Simulation summary

Cd2HgTe3 in C222, #21, (001)-plane biaxial strain: +1% by DFT-PBE => maximum first-shell bond length around tellurium 2.888 angstrom, ε⊥ (normal to the (001) plane) -1.303 %
Cd5Hg2SeTe6 in Imm2, #44 by DFT-r2SCAN => maximum first-shell bond length around tellurium 2.849 angstrom
MnTe (manganese monotelluride) in Cmc21, #36, uniaxial [010] strain of +0.75% by DFT-PBEsol => maximum first-shell bond length around tellurium 2.667 angstrom
Sn2CTe6 in C222, #21 by DFT-PBE => maximum first-shell bond length around tellurium 2.834 angstrom
Hg2ZnTe3 in Imm2, #44, uniaxial [100] strain of -0.75% by DFT-PBE => maximum first-shell bond length around tellurium 2.877 angstrom, average transverse strain 0.227 %
Sn2Ge2SeS2Te in Pm, -0.8% uniaxial strain along [001] by rev-vdW-DF2 => maximum first-shell bond length around tellurium 2.919 angstrom, average transverse strain 0.196 %
LaYTe6 in Amm2, +0.5% biaxial strain in the (001) plane by PBE+D3(BJ) => maximum first-shell bond length around tellurium 3.376 angstrom, ε⊥ (normal to the (001) plane) -0.301 %
Pb2Hg3SeTe4 in Imm2, #44 by DFT-PBEsol => maximum first-shell bond length around tellurium 3.373 angstrom
ordered W0.25Mo0.75Te2 in Pmm2, #25, (010)-plane biaxial strain: +2% by rev-vdW-DF2 => maximum first-shell bond length around tellurium 2.751 angstrom, ε⊥ (normal to the (010) plane) -1.035 %
Pt2S2SeTe in Cm, #8, uniaxial [100] strain of -3% by DFT (LDA) => maximum first-shell bond length around tellurium 2.635 angstrom, average transverse strain 0.649 %
HfSeTe in C2/m, #12, uniaxial [010] strain of -1% by PBE+D3(BJ) => maximum first-shell bond length around tellurium 2.886 angstrom, average transverse strain 0.172 %
Cd4PTe2Br in Pmm2, #25 by DFT-PBE => maximum first-shell bond length around tellurium 2.972 angstrom
BeGeCTe in I212121, #24, uniaxial [100] strain of -1.6% by DFT-r2SCAN => maximum first-shell bond length around tellurium 2.592 angstrom, average transverse strain 0.553 %
ordered InTe0.5S0.5 in Fmmm, #69, (010)-plane biaxial strain: +2% by DFT-r2SCAN => maximum first-shell bond length around tellurium 2.829 angstrom, ε⊥ (normal to the (010) plane) -1.311 %
ordered MoTe0.5S1.5 in Cm, #8, uniaxial [001] strain of +3% by PBE+D3(BJ) => maximum first-shell bond length around tellurium 2.724 angstrom, average transverse strain -0.552 %
monoclinic NbTe2 in C2/m, at 1.5 GPa by PBE+D3(BJ) => maximum first-shell bond length around tellurium 2.875 angstrom, dilatation ΔV/V -2.667 %
Pb2Ge2Se3Te3 in Cm, #8, uniaxial [010] strain of +3% by DFT (LDA) => maximum first-shell bond length around tellurium 3.235 angstrom, average transverse strain -1.288 %
Zn3STe2 in Cm, #8, (010)-plane biaxial strain: +3% by DFT-PBE => maximum first-shell bond length around tellurium 2.760 angstrom, ε⊥ (normal to the (010) plane) -1.801 %
Cd3TeS2 in Cmc21, #36, uniaxial [100] strain of +2.4% by DFT-r2SCAN => maximum first-shell bond length around tellurium 2.838 angstrom, average transverse strain -0.885 %
MoTe2 in P21/m, -0.5% uniaxial strain along [010] by r2SCAN+D3(BJ) => maximum first-shell bond length around tellurium 2.823 angstrom, average transverse strain 0.291 %
TiMoSe2Te2 in Pm, #6, at p = 1.5 GPa by PBE+D3(BJ) => maximum first-shell bond length around tellurium 2.765 angstrom, dilatation ΔV/V -3.146 %
SbVTe4 in Pmn21, #31 by PBE+D3(BJ) => maximum first-shell bond length around tellurium 3.328 angstrom
Ge2SnSe2Te in Imm2, #44 by DFT-PBEsol => maximum first-shell bond length around tellurium 3.244 angstrom
Ge2SeTe, sheet, -1% uniaxial strain in its plane, at right angles to a shortest lattice vector by r2SCAN+rVV10 (remark: doubtful: two programs disagree under rev-vdW-DF2) => maximum first-shell bond length around tellurium 3.456 angstrom